2H-AlN, Mg substituting for Al (Mg$_{\mathrm{Al}}$), ground-state configuration in each charge state; hybrid DFT (HSE06) (remark: not checked against measurements); formation energy change ΔE$_{form}$ of the defect in charge state 0 for a -1.5% hydrostatic change in cell volume: 106 meV; formation energy change ΔE$_{form}$ of the defect in charge state 0 for a +1.5% hydrostatic change in cell volume: -107 meV; formation energy at -2% (001) biaxial strain relative to the unstrained crystal, q = 0: 344 meV; formation energy at +2% (001) biaxial strain relative to the unstrained crystal, q = 0: -355 meV; change in defect formation energy at -1% strain under uniaxial stress along [100], charge state 0: 61 meV; change in defect formation energy at +1% strain under uniaxial stress along [100], charge state 0: -64 meV